Compound & Symmetry & System & Theory & Remark & max. atomic spin moment ms [Bohr magnetons] \\
\hline
NiYF5 & C2/c & - & HSE06 & not the ground state & 1.805 \\
VTl2Cl5F & I4mm & - & HSE06 & - & 1.005 \\
(001)-oriented ZnNi5Pt6 surface & Immm & 5.7 Å thick layer & PBEsol & doubtful: the k-mesh, or the interpolation on it, may be too coarse & 0.741 \\
Bi12S23I & Cm & - & rVV10 & - & 0.478 \\
(110)-oriented Fe2CsSe3 surface & Cmcm & 7.4 Å thick layer & HISS & - & 3.185 \\
CaMnF6 & Fm-3m & - & HLE17 & - & 2.896 \\
InPd2Np2 & P4/mbm & - & r²SCAN & not the ground state & 3.769 \\
(10-11)-oriented ilmenite-type sodium manganese trichloride surface & - & 16.2 Å thick layer & r2SCAN+rVV10 & doubtful: the result may have an error that comes from the set-up or the analysis & 4.575 \\